{"compound": "Cu", "method": "DFT (PBE)", "density of states within about 0.2 eV of the Fermi level [states/eV per atom]": 0.307, "mean Fermi velocity [10⁵ m/s]": 10.79, "shear modulus (Hill average) [GPa]": 52.60, "Young's modulus (Hill average) [GPa]": 140.8, "elastic constant C11 [GPa]": 181.1, "elastic constant C12 [GPa]": 126.6, "expt.": "shear modulus 48 GPa (fcc), Young's modulus 124 GPa (fcc), C11 168 GPa (fcc, single crystal), C12 121 GPa (single crystal, 300 K)"}
{"compound": "ordered Ta0.5Nb0.5N", "space_group": "C2/m, no. 12", "method": "DFT (PBE)", "density of states within about 0.2 eV of the Fermi level [states/eV per atom]": 0.350}
{"compound": "Al", "space_group": "Fm-3m", "method": "DFT (PBE)", "density of states within about 0.2 eV of the Fermi level [states/eV per atom]": 0.382, "mean Fermi velocity [10⁵ m/s]": 15.10}
{"compound": "Ba2ZrFeO6", "space_group": "Fm-3m", "system": "at 6 GPa", "method": "DFT (PBE)", "remark": "doubtful", "density of states within about 0.2 eV of the Fermi level [states/eV per atom]": 0.381, "spin polarisation near the Fermi level [%]": -99.95, "largest spin moment on one atom [μB]": 1.659}
{"compound": "MnAg", "space_group": "Pm-3m, no. 221", "method": "r²SCAN+rVV10", "remark": "not the ground state", "density of states within about 0.2 eV of the Fermi level [states/eV per atom]": 0.458, "mean Fermi velocity [10⁵ m/s]": 8.373, "spin polarisation near the Fermi level [%]": -35.98, "largest spin moment on one atom [μB]": 4.157}
{"compound": "PdTaNbTe6", "system": "isolated sheet", "method": "DFT (PBEsol)", "remark": "doubtful", "density of states within about 0.2 eV of the Fermi level [states/eV per atom]": 0.254}
{"compound": "Au2In", "space_group": "P63/mmc", "method": "revPBE", "density of states within about 0.2 eV of the Fermi level [states/eV per atom]": 0.294}
{"compound": "ScAg2", "space_group": "I4/mmm, no. 139", "system": "ε = +1.5% along [110], all other strain components zero", "method": "DFT (PBE)", "density of states within about 0.2 eV of the Fermi level [states/eV per atom]": 0.434, "energy relative to the unstrained cell [meV/atom]": 2.327, "uniaxial stress, positive in tension [GPa]": 2.458}
{"compound": "Mn2Sb", "space_group": "P4/nmm, no. 129", "system": "strained +4.5% in shear between [001] and [110]", "method": "DFT (LDA)", "remark": "not the ground state", "density of states within about 0.2 eV of the Fermi level [states/eV per atom]": 1.099, "spin polarisation near the Fermi level [%]": 3.44, "largest spin moment on one atom [μB]": 2.712, "expt.": "unstrained Mn2Sb (Cu2Sb type, P4/nmm): ordered moment 3.9 μB (for Mn, Mn2 site, antiparallel to Mn1)"}
{"compound": "NbTaRuCo5", "space_group": "Pmm2, no. 25", "method": "LAK", "density of states within about 0.2 eV of the Fermi level [states/eV per atom]": 0.637}
{"compound": "ε-TiH2", "space_group": "I4/mmm", "method": "DFT (PBE)", "density of states within about 0.2 eV of the Fermi level [states/eV per atom]": 0.424, "mean Fermi velocity [10⁵ m/s]": 2.183, "Drude plasma energy (mean over directions) [eV]": 3.066, "Drude plasma energy (in the basal plane) [eV]": 3.011, "Drude plasma energy (along c) [eV]": 3.172, "resistivity times mean free path, ρλ (mean over directions) [10⁻¹⁶ Ω m²]": 15.01}
{"compound": "ZrGeSb", "space_group": "P4/nmm", "method": "revPBE", "density of states within about 0.2 eV of the Fermi level [states/eV per atom]": 0.343}